DFT results

Q: What does r2SCAN+D3(BJ)+SOC give for La2AgAuSi2 [C2/m] (remark: doubtful: it includes the strain energy of another functional's geometry)?
A: The mixing enthalpy with respect to P63/mmc LaAuSi and P63/mmc LaAgSi is 4.042 meV/atom.

Q: What does hybrid DFT (HSE06) give for neutral interstitial Sb (Sbᵢ) in LaMnSbO₆ [P312] (27-atom supercell, referenced to the pure elements) (remark: doubtful: it includes the strain energy of another functional's geometry)?
A: The defect formation enthalpy ΔHf is 2.3 eV.